First-principles data

Compound, Space group, Method, Result
Au2BaTe2, Pnma, r2SCAN+rVV10, bulk modulus 44 GPa
IrSBr5, P-1, r2SCAN+rVV10, theoretical band gap Eg 1.76 eV